Simulation summary

WSi2/Si (001), with interfacial Y was studied in r2SCAN with HSE06 band edges (remark: this method failed its lab check), where its E_c − E_F at the interface equals 0.32 eV and its E_F − E_v at the interface equals 0.80 eV. the Y2SiO5 (10-1) (C2/c)/SrZnO2 (101) (Pnma) heterojunction was studied in r2SCAN+rVV10 with HSE06 band edges, where its VBO (Y2SiO5 relative to SrZnO2) equals -0.87 eV and its CBO (Y2SiO5 relative to SrZnO2) equals 1.84 eV. P-3m1 Sb2Te(0001) on P21/c La2SiO5(100) was studied in r2SCAN+rVV10 with HSE06 band edges (remark: this method failed a lab check: a barrier's change between two metals on one substrate), where its E_c − E_F at the interface equals 3.93 eV and its E_F − E_v at the interface equals 2.31 eV. Within r2SCAN+rVV10 with HSE06 band edges, Fm-3m PbS(110) on Ia-3 Lu2O3(110) is found to have a VBO (PbS relative to Lu2O3) of 2.39 eV. Within HSE06 hybrid DFT, B impurity on a mixed (Ge,Si) site at the interface between NiSi0.5Ge0.5(010) and Si0.5Ge0.5(001) (1.62 × 10¹⁴ atoms per square centimeter) (remark: an idealized interface; the same calculation in r2SCAN failed its lab check) is found to have an n-type Schottky barrier height of 0.82 eV and a Schottky barrier height for holes of 0.10 eV. NbAs2 (20-1) (C2/m) on an InGaO3 (10-12) (P6_3/mmc) substrate was studied in r2SCAN+rVV10, where its shortest interatomic distance across the interface equals 1.83 angstrom and its interfacial dipole equals -0.52 eV. C2/c LiTa3O8(110) on Fd-3m Ca2Nb2O7(110) was studied in r2SCAN+rVV10 with HSE06 band edges, where its VBO (LiTa3O8 relative to Ca2Nb2O7) equals -2.02 eV and its CBO (LiTa3O8 relative to Ca2Nb2O7) equals -0.04 eV. Within r2SCAN+rVV10, Pnma MoO3(100) on P4/nmm AgLaOS(103) is found to have a work of interfacial separation of 0.56 J/m², a shortest interatomic distance across the interface of 2.25 angstrom and an interfacial dipole of 1.80 eV. Within r2SCAN+rVV10 with HSE06 band edges, the Bi12GeO20 (110) (I23)/TlI (010) (Cmcm) heterojunction is found to have a VBO (Bi12GeO20 relative to TlI) of -1.46 eV. Within r2SCAN meta-GGA, YAs/Si (001) is found to have an interfacial energy σ of 1.23 J/m². LaOF (001) (P4/nmm) on an Ag (100) (Fm-3m) substrate was studied in r2SCAN+rVV10 (remark: this method missed its lab check), where its out-of-plane static dielectric constant of the film material (bulk value) equals 10.7 and its bulk high-frequency dielectric constant of the film material along the film normal equals 3.15. Within r2SCAN+rVV10 with HSE06 band edges, NbAu2 (10-10) (P6/mmm) on Ag2GeS3 (100) (Cmc2_1) (remark: this method failed a lab check: a barrier's change between two metals on one substrate) is found to have an E_c − E_F at the interface of 0.61 eV and an E_F − E_v at the interface of 1.01 eV. an amorphous Ge0.9Zn0.1O1.9/GaN gate stack was studied in r2SCAN meta-GGA (remark: a learned potential made the glass), where its volumetric mass density of the gate dielectric equals 3.709 g cm⁻³ and its optical permittivity of the dielectric equals 2.648. Within r2SCAN+rVV10 with HSE06 band edges, Ta2Se (001) (P4/nmm) on HgCdTe2 (001) (P-4m2) [zincblende (100)] (remark: this method failed a lab check: a barrier's change between two metals on one substrate) is found to have an E_c − E_F at the interface of -0.45 eV and an E_F − E_v at the interface of 0.88 eV. a Sr0.5Pb0.5Zr0.75Sn0.25O3/Ba0.5Sr0.5ZrO3 heterostructure, strained to Sr0.5Pb0.5Zr0.75Sn0.25O3 (001) was studied in a dielectric-dependent hybrid+SOC, where its VBO (Sr0.5Pb0.5Zr0.75Sn0.25O3 relative to Ba0.5Sr0.5ZrO3) equals 1.145 eV, its computed band gap of Sr0.5Pb0.5Zr0.75Sn0.25O3 equals 4.372 eV and its computed band gap of Ba0.5Sr0.5ZrO3 equals 5.487 eV. Within r2SCAN+rVV10 with HSE06 band edges, HfC (100) (Fm-3m) on Fe3Al2Si3 (001) (P-1) (remark: this method failed a lab check: a barrier's change between two metals on one substrate) is found to have an E_c − E_F at the interface of 0.86 eV and an E_F − E_v at the interface of 0.14 eV.